Formula	Space group	Theory	Remark	Result
monoclinic C2H7FeO8P	P21/c, #14	HSE06 hybrid DFT	-	calculated least direct gap 4.07 eV
orthorhombic Ag4InGa2	Cmmm, #65	r2SCAN meta-GGA	-	plasma frequency 7.00 eV; rms Fermi velocity 10.5 ×10⁵ m/s; resistivity times mean free path 11.0 ×10⁻¹⁶ Ω m²; lowest plasma frequency 6.61 eV; highest plasma frequency 7.46 eV; resistivity times mean free path along best axis 9.59 ×10⁻¹⁶ Ω m²
triclinic C15H15ClN4O4	P-1, #2	r²SCAN+rVV10	-	energy above hull 364 meV/atom; cohesive energy 4.82 eV/atom; density 1.58 g/cm³
tetragonal SrAuGa6	P4/mmm, #123	r2SCAN meta-GGA	-	absorption of a small sphere in water (400 to 700 nm) 12 μm²/μm³; absorption of a small sphere in water (700 to 1350 nm) 4.9 μm²/μm³
cubic Ba2SmReO6	Fm-3m, #225	r2SCAN meta-GGA	-	reflectance (450 nm) 14 %; reflectance (550 nm) 10 %; reflectance (633 nm) 6 %; reflectance (650 nm) 5 %
Sr2NiB10	Pbam	r2SCAN meta-GGA	-	mean Bader charge (Sr) 1.47 e; mean Bader charge (Ni) 0.05 e; mean Bader charge (B) -0.30 e
trigonal BaCaMg2Sn2	P-3m1, #164	r2SCAN meta-GGA	-	nearest neighbours (Mg–Sn) 2.91 Å; nearest neighbours (Ca–Mg) 3.23 Å; nearest neighbours (Ba–Sn) 3.72 Å
CrVO4-type TiPO4	Cmcm, #63	r²SCAN+U	-	hole mass (along a) 2.8 m_e; hole mass (along c) 3.6 m_e
rhombohedral Li2TlYBr6	R3, #146	r²SCAN+rVV10	-	electron mass (in the ab plane) 6.3 m_e; electron mass (along c) 6.2 m_e
DyCuPb	P63/mmc	r2SCAN meta-GGA	-	electrons per atom (filled shells, Dy 5d) 2.1; band centre from the Fermi level (filled shells, Dy 5d) -2.35 eV; electrons per atom (filled shells, Cu 3d) 9.7; band centre from the Fermi level (filled shells, Cu 3d) -3.16 eV; electrons per atom (filled shells, Pb 6s) 1.5; band centre from the Fermi level (filled shells, Pb 6s) -9.44 eV
monoclinic Na3Mg2WO6	C2/m, #12	r²SCAN+U	-	largest spin moment within a sphere 0.44 μB
tetragonal La2MgCoAl	P4/mmm, #123	r2SCAN meta-GGA	-	magnetisation 0.052 T; spin polarisation at Fermi level 0.0 %
triclinic Ca3Fe2Mo2O12	P1, #1	HSE06 hybrid DFT	-	sizes of the largest moments within atomic spheres (Fe) 3.99 μB; sizes of the largest moments within atomic spheres (O) 0.14 μB
hexagonal MnTi3O8	P63mc, #186	HSE06 hybrid DFT	-	calculated band gap 3.57 eV
tetragonal La2PdGa7	P4mm, #99	r2SCAN meta-GGA	-	colour CIELAB (L*) 82; colour CIELAB (a*) 0.00; colour CIELAB (b*) 2; colour CIELAB (C*) 2
tetragonal BaPt2In2	I4/mmm, #139	r2SCAN meta-GGA	-	volume 24.3 Å³ per atom
orthorhombic Ca3AgGe3	Cmcm, #63	r2SCAN meta-GGA	-	states at the Fermi level per eV per atom of its element (Ca 3d) 0.11; states at the Fermi level per eV per atom of its element (Ag 4d) 0.052; states at the Fermi level per eV per atom of its element (Ge 4s) 0.013; states at the Fermi level per eV per atom of its element (Ge 4p) 0.19
tetragonal KPb	I41/acd, #142	r2SCAN meta-GGA	-	shear modulus 8.1 GPa; Young's modulus 20.2 GPa; Poisson ratio 0.24; density 5.10 g/cm³; hydrostatic bulk modulus 12.9 GPa; universal anisotropy index 0.14
hexagonal Sc10Ge3Sb3	P-62m, #189	r2SCAN meta-GGA	-	shear modulus 57.9 GPa; Young's modulus 142 GPa; Poisson ratio 0.22; density 4.99 g/cm³; hydrostatic bulk modulus 84.2 GPa; universal anisotropy index 0.06
trigonal KNiIO6	P312, #149	r2SCAN meta-GGA	-	electrons per atom (filled shells, K 3p) 6.0; band centre from the valence band top (filled shells, K 3p) -10.57 eV; electrons per atom (filled shells, Ni 3d) 8.0; band centre from the valence band top (filled shells, Ni 3d) -2.64 eV; electrons per atom (filled shells, I 5p) 1.4; band centre from the valence band top (filled shells, I 5p) -6.07 eV
orthorhombic Sc6Ag2Al	Immm, #71	r2SCAN meta-GGA	-	calculated band gap 0.00 eV
Ra2NpAmO6	P-1	r²SCAN+U	-	energy above hull 8 meV/atom; density 9.71 g/cm³
monoclinic RbNaMgO2	C2/c, #15	r²SCAN + spin-orbit coupling	-	valence spin splitting 0.00 meV; valence spin splitting coefficient α 0.00 eV Å; conduction spin splitting 0.00 meV; conduction spin splitting coefficient α 0.00 eV Å
K2TeCl6	P21/c	r²SCAN+rVV10	-	energy of formation -1.52 eV per atom
trigonal TbMnInBr6	P-31c, #163	r²SCAN+U+rVV10	4f levels left out	energy above hull 34 meV/atom; density 4.45 g/cm³; net moment without 4f moments 0.00 μB per formula unit
C16H13N3	P-1	r²SCAN+rVV10 shifted to the HSE06 gap	-	calculated onset above band gap 0.05 eV; onset of direct absorption at 10 per μm 2.71 eV; direct absorption at 589 nm 0.00 per μm; efficiency of an ideal solar cell 0.5 μm thick by direct absorption 7.4 %
tetragonal TlCuSe	P4/nmm, #129	r²SCAN+rVV10	-	elastic constant (C11) 61.3 GPa; elastic constant (C12) 14.4 GPa; elastic constant (C13) 32.2 GPa; elastic constant (C33) 39.3 GPa; elastic constant (C44) 3.3 GPa; elastic constant (C66) 13.7 GPa
triclinic Rb4H4Te2O10·10H2O	P-1, #2	HSE06 hybrid DFT	-	calculated least direct gap 5.21 eV; calculated band gap with spin-orbit coupling 5.20 eV; calculated least direct gap with spin-orbit coupling 5.22 eV
orthorhombic SrAg2GeS4	I222, #23	r2SCAN meta-GGA	-	mean electron mass 0.28 electron masses
monoclinic Cs2Ag3CeF12	C2, #5	HSE06 hybrid DFT	-	calculated least direct gap 2.66 eV
trigonal Sc2Pd3Sn	P-3m1, #164	r2SCAN meta-GGA	-	mean interband ε2 from 800 to 2500 nm 42
monoclinic CaNb3O8	Cm, #8	r2SCAN meta-GGA	-	mean Bader basin volume (Ca) 11.9 Å³; mean Bader basin volume (Nb) 10.1 Å³; mean Bader basin volume (O) 15.8 Å³